Computed values

ωB97X-D3(BJ) gives the transition state of the gas-phase oxidative addition Rh(hfac)(CO)2 + HI → RhH(hfac)I(CO)2 (singlet path; hfac: hexafluoroacetylacetonate) a breaking I–H bond length of 1.83 Å, an I-H Mayer bond order (breaking bond) of 0.55, a r_Rh–I (forming bond) of 2.79 Å, a Mayer bond order (MBO) of the Rh–I bond being formed of 0.64, a r_Rh–H (forming bond) of 1.70 Å and a Mayer bond order (MBO) of the Rh–H bond being formed of 0.43.